According to RPBE//r²SCAN+rVV10, the reaction Ru(EtCp)* + H2 → RuH* + EtCpH on TiN(111), with a full layer of O in the places of the next N, and H on one O in three, carrying the product of O-H* + Ru(EtCp)(NC4H4) → O-Ru(EtCp)* + pyrrole (0.93 nm² cell) (remark: not checked against measurements; the precursor's own reaction is doubtful) has a ΔE, separated reactants → separated products of 1.82 eV.
At the r²SCAN+rVV10 level, the reaction [C2H5O]* + Hf(MeCp)2Me(OMe) → Me* + [C2H5O]Hf(MeCp)2(OMe) (Hf(MeCp)2Me(OMe) = methoxo(methyl)bis(methylcyclopentadienyl)hafnium) at a full inhibitor layer of ethanol (bound by EtOH + OH* → C2H5O* + H2O; 5.9 per nm²), less one molecule per cell, on a-HfO<sub>2</sub> (6.7 OH/nm²) (1.19 nm² cell) (remark: not checked against measurements; one patch of a glass that a learned potential made) shows an energy of the adsorbed products relative to the separated reactants of -0.67 eV and a ΔE, separated reactants → separated products of 0.35 eV.
At the r²SCAN+rVV10 level, the reaction HfCp2Me2 → C12H15Hf* + H* (by C-H scission; HfCp2Me2 = bis(cyclopentadienyl)dimethylhafnium) at a full inhibitor layer of butanal (bound by butanal → C4H7O* + ½ H2; 3.8 per nm²), less one molecule per cell, on clean ruthenium (0001) surface (1.57 nm² cell) (remark: not checked against measurements) shows an energy of the adsorbed products relative to the separated reactants of -1.23 eV.
According to rev-vdW-DF2//r²SCAN+rVV10, the reaction SiH2(NEt2)2 → C8H21N2Si* + H* (by C-H scission; SiH2(NEt2)2 = bis(diethylamino)silane) at a full inhibitor layer of butanethiol (bound by BuSH → C4H9S* + ½ H2; 6.1 per nm²), less one molecule per cell, on bare Cu(111) (1.48 nm² cell) (remark: not checked against measurements) has an energy of the adsorbed products relative to the separated reactants of 1.53 eV.
At the HSE06-D3(BJ)//r²SCAN+rVV10 level, the reaction Ru(dmbd)(CO)3 → RuC9H10O3* (in which its C bonds to the surface's O; Ru(dmbd)(CO)3 = tricarbonyl(2,3-dimethylbutadiene)ruthenium) on amorphous Al<sub>2</sub>O<sub>3</sub> with no terminating surface groups (1.11 nm² cell) (remark: not checked against measurements; one patch of a glass that a learned potential made) shows an energy of the adsorbed products relative to the separated reactants of -1.55 eV.
At the rev-vdW-DF2//r²SCAN+rVV10 level, the reaction Ru(tmm)(CO)3 → Ru(tmm)(CO)2* + CO (Ru(tmm)(CO)3 = tricarbonyl(trimethylenemethane)ruthenium) on amorphous MoO<sub>3</sub> slab with a surface OH density of 4.1 per nm², modeling the native oxide on molybdenum (1.46 nm² cell) (remark: not checked against measurements; one patch of a glass that a learned potential made) shows an energy of the adsorbed products relative to the separated reactants of 0.28 eV and a ΔE, separated reactants → separated products of 0.42 eV.
At the optB88-vdW//r²SCAN+rVV10 level, the reaction [C3H2N2]H* + MoCl5 → [C3H2N2]MoCl4* + HCl at a full inhibitor layer of imidazole (bound by imidazole → C3H3N2* + ½ H2; 6.1 per nm²) on clean tungsten (110) surface (1.48 nm² cell) (remark: not checked against measurements) shows an energy of the adsorbed products relative to the separated reactants of -1.63 eV and a ΔE, separated reactants → separated products of -1.10 eV.
According to rev-vdW-DF2//r²SCAN+rVV10, the reaction CoCp(CO)2 → Co(C5H5)(CO)* + CO (CoCp(CO)2 = dicarbonyl(cyclopentadienyl)cobalt) at a full inhibitor layer of acetic acid (bound by AcOH + OH* → C2H3O2* + H2O; 3.4 per nm²), less one molecule per cell, on a-SiO<sub>2</sub> (4.1 OH/nm²) (1.45 nm² cell) (remark: not checked against measurements; one patch of a glass that a learned potential made; the slab has a lower form) has an energy of the adsorbed products relative to the separated reactants of 1.51 eV and a ΔE, separated reactants → separated products of 1.69 eV.
At the rev-vdW-DF2//r²SCAN+rVV10 level, the reaction MoCl5 → MoCl4* + Cl* at a full inhibitor layer of butanethiol (bound by BuSH → C4H9S* + ½ H2; 5.0 per nm²), less one molecule per cell, on Mo(110)-(2×1)-O (0.5 ML, threefold hollow sites) (1.82 nm² cell) (remark: not checked against measurements; a product has no bond to the surface, and might desorb; the reference layer relaxed to a lower form) shows an energy of the adsorbed products relative to the separated reactants of -1.26 eV.
At the ωB97M-V//r²SCAN+rVV10 level, the reaction Ru(EtCp)2 → Ru(EtCp)* + EtCp* (opening one of the surface's Si-N bonds; Ru(EtCp)2 = bis(ethylcyclopentadienyl)ruthenium) on amorphous Si3N4 with 4.3 F and 4.3 NH per nm² (1.16 nm² cell) (remark: not checked against measurements; its edge-sharing tetrahedra may be unusually reactive; one patch of a glass that a learned potential made; the slab has a lower form) shows an energy of the adsorbed products relative to the separated reactants of 1.93 eV.
At the HSE06-D3(BJ)//r²SCAN+rVV10 level, the reaction Ru(EtCp)(C7H8)* + H2 → RuH(C7H8)* + EtCpH on wurtzite CoO(0001) with 5.7 bridging OH per nm² (a model of cobalt's native oxide), carrying the product of Ru(EtCp)2 → C14H17Ru* + H* (by C-H scission, and then H2O leaves to the gas, taking the surface's OH with it) (1.40 nm² cell) (remark: not checked against measurements; other bonds change too; the precursor's own reaction is doubtful) shows a ΔE, separated reactants → separated products of 2.60 eV and a desorption energy E<sub>des</sub> of the gas-phase product of 1.18 eV.
At the optB88-vdW//r²SCAN+rVV10 level, the reaction Si-H* + Ru(PhEt)(Et-chd) → Si-Ru(PhEt)(Et-chd·H)* (Ru(PhEt)(Et-chd) = (1-ethyl-1,4-cyclohexadiene)(ethylbenzene)ruthenium) on 4H-SiC(0001), with one H on each top Si atom (0.98 nm² cell) (remark: not checked against measurements; on the hexagonally stacked one of this polytype's two terraces) shows a reaction energy to the adsorbed products relative to the separated reactants (annealed surface) of 0.33 eV.